tetragonal ScNi2Ge2 (I4/mmm, #139) by DFT-r2SCAN => cell length a 3.895 Å, length of lattice vector c 9.811 Å